Simulation summary

TPSS run on Ta2W3MoN6 [Amm2], +4.5% uniaxial strain parallel to [010] finished: volume = 10.8 Å³ per atom